Simulation summary

## α-Al2O3, complex formed by a fluorine-on-oxygen substitution and an yttrium-on-aluminum substitution, charge 0, spin 1/2, about C1 symmetry, nucleus: Al with 6 O at 1.77 to 2.00 Å, 3.6 Å from the atom with the most spin
HSE results
remark: this charge is never the stable one
aluminum-27 nuclear quadrupole coupling eQV_zz/h: -7.87 MHz
ηQ: 0.22
local spin population from Voronoi analysis: 0.006 electrons
site-projected net spin of s character (PAW sphere): 0.003 electrons
p contribution to the site's PAW-sphere spin magnetisation: 0.002 electrons
d-orbital spin population in the atom's PAW sphere: 0.001 electrons

## wurtzite AlN (space group No. 186), complex formed by a gallium-on-aluminum substitution and an yttrium-on-aluminum substitution, charge +1, spin 1/2, about C1 symmetry, nucleus: Al with 4 N at 1.85 to 1.90 Å, 5.23 Å from the atom with the most spin
PBEsol on HSE06 geometries results
aluminum-27 nuclear quadrupole coupling eQV_zz/h: 2.39 MHz
local spin population from Voronoi analysis: 0.000 electrons